Calculated properties

We ran DFT-PBEsol on InGaAl4N6 (#8) (-1.5% [010] uniaxial strain) and found that its electron effective mass m* is 0.25 m₀.
We ran PBE+D3(BJ) on KBiO2 (#99) and found that its electron effective mass m* is 0.34 m₀.
When Ga4BAs5 (#160) is calculated with LAK (remark: doubtful: the gap is so narrow that the bands may be inverted), the electron effective mass m* is 0.08 m₀.
When NaLaZr2O6 (#225) is calculated with DFT (LDA) (remark: doubtful), the electron effective mass m* is 1.92 m₀.
When SnSiO4 (P21) is calculated with DFT-PBE, the electron effective mass m* is 0.59 m₀.
When CdHgCl4 (#12) is calculated with DFT-PBE, the electron effective mass m* is 0.42 m₀.
We ran DFT-PBEsol on Y2Sc2AlN5 (#8) (-2.4% [100] uniaxial strain) and found that its electron effective mass m* is 0.26 m₀.
We ran DFT (r2SCAN) on HfTiS4 (#11) and found that its electron effective mass m* is 0.52 m₀.